Simulation summary

We ran r²SCAN on HfTiSi2O8 (I-4m2) and found that its Hf 5d orbital occupancy per atom is 1.6, its DOS-weighted average of E − E_VBM over occupied Hf 5d states is -3.60 eV, its Ti 3d orbital occupancy per atom is 1.9, its DOS-weighted average of E − E_VBM over occupied Ti 3d states is -3.27 eV, its Si 3p orbital occupancy per atom is 0.8 and its DOS-weighted average of E − E_VBM over occupied Si 3p states is -4.26 eV.

When RhSi3As2 (P1) is calculated with r²SCAN, the effective mass of electrons is 0.29 m₀.